rhombohedral Ag6 F12 Sc1 in R-3 by r2SCAN => calculated E_CBM − E_VBM in the gapped spin channel 2.75 eV
rhombohedral Cs4 Pu1 S8 U3 in R-3m by r2SCAN+rVV10 => calculated E_CBM − E_VBM in the gapped spin channel 3.03 eV
rhombohedral Eu3 Mn1 O6 in R-3 by r2SCAN+U => calculated E_CBM − E_VBM in the gapped spin channel 3.06 eV
Lu2Fe2O7 in Fd-3m by r2SCAN+U => calculated E_CBM − E_VBM in the gapped spin channel 2.12 eV
monoclinic Ag1 Cs2 Se8 U3 in Cm by r2SCAN+rVV10 => calculated E_CBM − E_VBM in the gapped spin channel 0.99 eV
rhombohedral Br1 Ca1 Eu1 P1 in R3m by r2SCAN+rVV10 => calculated E_CBM − E_VBM in the gapped spin channel 1.79 eV
triclinic Ca4 Mn3 O10 Ti1 in P1 by r2SCAN+U => calculated E_CBM − E_VBM in the gapped spin channel 2.01 eV
orthorhombic Be1 Eu3 O5 in Pnma by r2SCAN => calculated E_CBM − E_VBM in the gapped spin channel 4.87 eV